trigonal LaBiAl$_{2}$O$_{6}$ (P$\bar{3}$m1, No. 164) by HSE06 => volume per atom 13 Å3/atom
Pb3CdSSe3 (Imm2), +2% uniaxial strain along [100] by PBEsol => harmonic mean of the directional hole effective masses 0.237 m₀
trigonal V$_{3}$Se$_{4}$Te$_{2}$ (P3m1, No. 156), FM by r2SCAN+D3(BJ) => net magnetic moment μ 0.3 μ_B/atom
Au2Ag2SnBi (Cmcm) by MS0 => density of states within about 0.4 eV of the Fermi energy 0.348 states/eV per atom